Simulation summary

r²SCAN+rVV10 run on rhombohedral GaIrBa2 in #160, 193Ir Mössbauer parameters finished: Ir isomer shift δ (vs. Ir metal) = 1.21 mm/s, Ir Mössbauer ΔE_Q = 3.36 mm/s, Ir-site V_zz = 21.8 ×10²¹ V/m², EFG asymmetry (Ir) = 0.00